monoclinic Be₂Si₂P₃As in Pm, #6, P1 configuration, 50% heteroatomic pairs / HSE / computed bandgap 0.67 eV
monoclinic Sn₂Cu₃NiCo₂ in Pm, #6, under uniaxial strain of -1% in the [001] direction / GGA-PBEsol / largest Co–ligand distance in the first coordination shell 2.841 Å / mean transverse normal strain 0.334 %
monoclinic PdPt₂IrSi₄ in Pm, #6, +1% (010) biaxial strain / GGA-PBEsol / V/N 14.7 Å³ per atom
monoclinic InAl₂Cu₄BS₈ in C2, #5 / r²SCAN / minimum distance from Cu to its nearest neighbors 2.268 Å / largest Cu–ligand distance in the first coordination shell 2.409 Å
LaPtPd2Ga2 in Cmmm / GGA-PBEsol / V/N 17.9 Å³ per atom
monoclinic VNb₂N₃ in Cm, #8 / r²SCAN / minimum distance from N to its nearest neighbors 2.087 Å / largest N–ligand distance in the first coordination shell 2.222 Å
BeCaO2 in I-42d / RS-DDH / computed smallest direct gap 7.606 eV
monoclinic Sn₆Ni₃CoY in Cm, #8, -3% (001) biaxial strain / MACE-MPA-0 (machine-learned potential) / energy difference ΔE with respect to the unstrained lattice 14.48 meV/atom / avg. in-plane stress (+ = tension) -3.968 GPa
tetragonal Ga₆NiEu in P4/mmm, #123 / HSE / V/N 18.2 Å³ per atom
tetragonal V₅BaO₈ in P4/m, #83 / PET-MAD-S 1.6 (machine-learned potential) / lowest ω_opt(Γ) (< 0 if imaginary) 128.4 cm-1
MnFeCoNi in I-4m2 / GGA-PBEsol / single-crystal elastic constant C12 181.9 GPa / single-crystal elastic constant C13 189.2 GPa / single-crystal elastic constant C33 395.6 GPa / single-crystal elastic constant C44 181.8 GPa / largest atomic spin magnetic moment 1.881 μ_B / MAE per atom (> 0 for easy axis) 0.029 meV/atom
orthorhombic GaInPSb in P222₁, #17 / optPBE-vdW / polycrystalline shear modulus in the Voigt-Reuss-Hill approximation 26.98 GPa / E_VRH 68.26 GPa / polycrystalline Poisson's ratio ν (Hill average) 0.265 / empirically predicted hardness H_V 4.073 GPa / longitudinal sound speed in the polycrystalline material 4.143 km/s / transverse sound velocity v_t of the polycrystalline aggregate 2.342 km/s